Calculated properties

K₂Ba₂Te₂O₉ in No. 194 | DFT (r2SCAN) | atomic volume 17.5 A^3/atom
Ba2PdH4 in Pnma | r2SCAN+rVV10 | magnetic moment 0.00 Bohr magnetons per atom
Pt3Ga in P4/mbm, (101) surface | the study of adsorption in HSE06+D4 (starting from r2SCAN's structures) | energy of adsorption of CO from the D4-corrected HSE06 hybrid functional -2.16 eV
Zr2PtAl3 in R-3m, (11-23) surface | DFT (r2SCAN) | workfunction 4.07 eV
La3TeS2 in P-3m1, (10-13) surface | DFT (r2SCAN) | E_surf 0.74 J m-2
Ca3Ga2N4 in I41/acd | hybrid DFT (HSE06) | computed Eg (direct) 2.79 eV | computed band gap including spin-orbit coupling 2.78 eV
CsHf₂(AsO₄)₃ in No. 167 | r2SCAN+rVV10 | elongation of the Wulff polyhedron 1.14 | Wulff shape flatness 1 | surface area fraction of the dominant form on the equilibrium crystal shape 85 % | mean surface energy of the equilibrium morphology 0.86 J m-2 | formation energy of a 5 nm nanoparticle -2.227 eV atom⁻¹ | ECS sphericity 0.85
AgSb₂As in No. 99 | DFT (r2SCAN) | magnetic moment 0.00 Bohr magnetons per atom
Sc₃Sb₂Se in No. 164 | DFT (r2SCAN) | compression modulus 74 GPa
ordered Mg₀.₆Hg₀.₄Se in No. 119 | r2SCAN+rVV10 | magnetic moment 0.00 Bohr magnetons per atom
Ce₄Pd₃Bi₈ in No. 115, (001) slab | RPBE | energy of hydrogen adsorption with the revised Perdew–Burke–Ernzerhof (RPBE) functional 0.27 eV
SrTeO₄ in No. 60 | DFT (r2SCAN) | compression modulus 83 GPa